Simulation summary

* Al(CH3)2ClF adsorbed on the Al-terminated (110) surface of γ-TiAl: r2SCAN+rVV10//rev-vdW-DF2 (remark: the same calculation in rev-vdW-DF2 missed its lab check; the slab's lower magnetic state isn't used) reaction energy of formation from solid aluminum and the gases CH4, HCl, HF and H2 -3.13 eV
* one added water molecule (whole or as two hydroxyls) in amorphous InGaZnO4 of low density (4.75 g/cm³): HSE06 (remark: a learned potential made the glass; not checked against measurements, and a related check on crystals missed) standard deviation over sites beside voids of the energy as two hydroxyls less that as the whole molecule 0.28 eV
* gas-phase reaction Sc(MeCp)3 → Sc(cyclo[C(CH2)CHCHCHCH])(MeCp) + cyclo[C(CH3)CHCH2CHCH]: PBE0-D3(BJ) (remark: a bond opens before this saddle, over an unknown barrier) abs(ν_imag) at the TS 1141 1/cm, carbon-hydrogen distance in the activated complex (bond being broken) 1.616 Å, scandium-carbon distance in the activated complex (bond being broken) 2.623 Å, carbon-hydrogen distance in the activated complex (bond being formed) 1.371 Å
* Al(CH3)3Cl adsorbed on W(110): rev-vdW-DF2 (remark: a bond is so stretched that an adsorbate may be little more than its pieces; some starts fell apart, so it may be short-lived) net adsorbate charge (Bader partitioning of the electron density) -0.76 e, adsorption-induced work function change at a coverage of one adsorbate per 1.14 nm² -0.57 eV, largest harmonic frequency of the adsorbed species 3012 1/cm
* monoclinic HfO2, Cd_Hf center, overall spin moment 0 μB when the defect charge is 0, 1 μB when it is -1: HSE06 (remark: a lower electronic state was found; one charge is never the lowest (negative U); such values missed their lab check) Franck–Condon relaxation energy in charge state 0 after a vertical transition from charge state -1 2.29 eV
* H solute at the bcc Mo Σ7 (321)[-111] STGB, areal solute density 1.08 atoms/nm²: PBEsol (remark: the same calculation in r2SCAN missed its lab check) minimum segregation energy over all sites, relative to the most stable bulk Mo site (negative if bound) -0.82 eV
* BN (F-43m), Shockley partial with its Burgers vector at 90° to the dislocation line, b = 1/6⟨112⟩, ξ ∥ ⟨110⟩, (111) glide plane, most favourable core geometry identified, periodic array of dipoles with cores spaced 12 Å: r²SCAN (remark: the same calculation in HSE06 missed its lab check) energy of the highest occupied state above the bulk valence band maximum, taken over both cores, for a bulk band gap of 5.0 eV 1.83 eV, E_LUMO − E_VBM(bulk), lowest over both cores (bulk Eg = 5.0 eV) 2.40 eV
* substitutional S on the Al site at the Σ5(210)[001] symmetric tilt grain boundary of CsCl-type RuAl, areal solute density 2.51 atoms/nm²: r2SCAN + Landauer transport (remark: this method missed its lab check on pure metals' clean boundaries; may not be converged) excess specific resistance relative to the clean boundary 0.71 fΩ m², Sharvin-corrected specific resistance 2.52 fΩ m², average probability of electron reflection 77.1 %, specific Landauer conductance (per unit area) 0.3063 ×10¹⁵ S/m²
* amorphous SiO2 with 4.1 OH/nm², reaction [C2F3O2]* + Ru(tmm)(CO)3 → [C2F3O2]Ru(tmm)(CO)2* + CO (Ru(tmm)(CO)3 = tricarbonyl(trimethylenemethane)ruthenium) at a full inhibitor layer of CF3COOH (bound by CF3COOH + OH* → C2O2F3* + H2O; 3.4 per nm²), supercell area of 1.45 nm²: r2SCAN+rVV10 (remark: not checked against measurements; an unconfirmed saddle; one patch of a glass that a learned potential made; the slab has a lower form) saddle-point energy relative to the isolated reactants 1.36 eV, barrier height measured from the adsorbed state 2.00 eV
* stepped Si(001)-(2×1) with rebonded SB steps, H-terminated except at the reaction site, reaction CH3* + H* → CH4(g) (recombinative desorption) at the two atoms of the upper terrace's last dimer (Ge-CH3 and Ge-H), surface supercell of 4.73 nm²: rev-vdW-DF2//r2SCAN+rVV10 (remark: r2SCAN+rVV10 missed its lab check on barriers) energy barrier 2.14 eV, reverse reaction barrier relative to the adsorbed product state 1.50 eV
* ordered Ga0.125Al0.875N (Cm), Ge_Ga center, alloy with ordered site occupancies, growth conditions best suited to forming the defect, μ_Ge − μ_Ge(elemental) = 0 eV, μ_Ga − μ_Ga(elemental) = -0.27 eV: r2SCAN with HSE06 band edges (remark: not checked against measurements) formation energy (charge +1, Fermi level at VBM) -1.98 eV, formation energy (charge -1, Fermi level at VBM) 7.52 eV, formation energy (charge -2, Fermi level at VBM) 13.38 eV, defect formation energy E^f for a mid-gap Fermi level 0.63 eV
* gas-phase dissociative electron attachment e⁻ + NMe → N + CH3⁻: PBE0-D3(BJ)//ωB97X-D3(BJ) (remark: not checked against measurements) reaction threshold energy from thermochemistry at 0 K 3.40 eV
* wurtzite AlN (P63mc), (H_i + O_N) complex, charge 0, atom: N with 4 Al at 1.85 to 1.91 Å, 2.3 Å from the defect: r2SCAN ΔSCF (remark: such values missed their lab check) N 1s binding energy shift with respect to the pristine bulk -0.34 eV, initial-state contribution to the N 1s core-level shift relative to the perfect crystal -0.34 eV, final-state contribution to the N 1s core-level shift relative to the perfect crystal 0.00 eV
* gas-phase reaction TiCl3(OtBu) → TiCl2(OtBu) + Cl: ωB97M(2)//PBE0-D3(BJ) bond dissociation enthalpy (BDE) at 298 K 395.9 kJ/mol
* Re2Al (I4/mmm), complex of one Al atom on an Re site and one Re vacancy: RPBE (remark: the same calculation in r2SCAN missed its lab check on diffusion in compounds) effective formation energy at 300 °C and exact stoichiometry 2.81 eV
* C2H2(ads) on hex. MoSi2(10-11) (Si-term.): detailed balance with unit sticking on RPBE//rev-vdW-DF2 (remark: the same calculation in rev-vdW-DF2 missed its lab check on binding energies) log10 of the rate constant for desorption in s⁻¹ at 200 °C -3.8, log10 of the rate constant for desorption in s⁻¹ at 300 °C -0.1, log10 of the rate constant for desorption in s⁻¹ at 400 °C 2.5
* one F atom replacing one O atom in amorphous In-Ga-Zn oxide (In:Ga:Zn atomic ratio 1:3:2), O site originally coordinated by Ga (1.84 Å), Zn (1.89 Å) and In (2.16 Å), EF at the CBM, referenced to ½F2 and ½O2: r²SCAN (remark: a learned potential made the glass; not checked against measurements; one site in one model; may include the glass's own relaxation; the ion has left its site, so it's more like an interstitial near a neutral vacancy) charged-state formation energy (q = -1) 0.15 eV
* gas-phase reaction MoH2Cp2 + Si(OH)2(OSiH3)2 → MoH(OSi(OH)(OSiH3)2)Cp2 + H2, second reactant: a molecular model of a geminal silanol; surface modeled: silica: transition-state theory with Eckart tunneling on ωB97M-V//ωB97X-D3(BJ) (remark: not checked against measurements) log10 of the bimolecular rate constant in cm³/(molecule·s) at 100 °C (high-pressure limit) -37.5, log10 of the bimolecular rate constant in cm³/(molecule·s) at 200 °C (high-pressure limit) -33.0, log10 of the bimolecular rate constant in cm³/(molecule·s) at 300 °C (high-pressure limit) -30.0, log10 of the bimolecular rate constant in cm³/(molecule·s) at 400 °C (high-pressure limit) -27.9
* HfIr3 (Pm-3m): RPBE + Boltzmann transport with electron-phonon scattering (remark: the same calculation in r2SCAN missed its lab check) resistivity due to electron-phonon scattering at 295 K 12.6 μΩ·cm, EMFP at 295 K (ρλ product / phonon-limited resistivity) 6.56 nm
* amorphous indium-gallium oxide (3:1 In:Ga), In atom (neighbours O at 2.07, 2.11, 2.11, 2.19 and 2.25 Å; nearest metal In at 3.16 Å; 2.31 Å from the defect) at an O vacancy (charge +2; the missing O was bonded to 3 In; nearest metals In at 2.2 Å, In at 2.3 Å, In at 2.3 Å, In at 3.6 Å and In at 3.6 Å): HSE06 on r2SCAN geometries (remark: such values missed their lab check, which had only other elements; a learned potential made the glass) C_Q (e²qQ/h) of ¹¹⁵In -189 MHz, quadrupole asymmetry parameter η 0.68
* glassy Si3N4, reaction Si-N + H2 → Si-H + H-N of one molecule with one Si-N bond, one bond chosen as representative, 1.74 Å long, coordination 4 N at the attacked Si and 3 Si at the leaving N, angles to the bond at that N 93° and 145°: r2SCAN+rVV10 (remark: a learned potential made the glass; other bonds change too; the attacked bond doesn't fully break) zero-point energy (ZPE) contribution to the transition state energy, referenced to the isolated molecule and the empty glass 0.14 eV
* initially adsorbate-free anatase TiO2(101) with 3.4 × 10¹⁴ O atoms/cm² replaced, 2 Cl for each O, removal of one surface atom as TiCl4(g), cell area 1.16 nm²: rev-vdW-DF2//r2SCAN+rVV10 (remark: not checked against measurements; an upper bound) energy cost of removal at the easiest site found, with any ligands abstracted from the surface 2.47 eV
* Mg and Zr co-doped wurtzite AlN (8.33% and 8.33% of cation sites, respectively), (0001) film, εxx = εyy = +3%, single SQS cell (Al40Mg4Zr4N48): PBEsol (remark: the same calculation in r2SCAN+rVV10 missed its lab check) optical dielectric constant normal to the c-axis 5.06, εzz^∞ (z ∥ c) 5.37
* rutile-type TiO2 with 2 Al on the Ti sublattice and 2 Cl on the O sublattice per 8-formula-unit cell, energetically most favorable arrangement found, stress-free monoclinic cell (Cm), referred to ideal rutile axes with a ≤ b: r2SCAN+rVV10 (remark: not checked against measurements) length of lattice vector a 4.807 Å, lattice parameter b 4.807 Å, lattice constant c 2.958 Å, volume per formula unit 33.82 Å³, largest departure of a unit-cell angle from 90° 8.3 degrees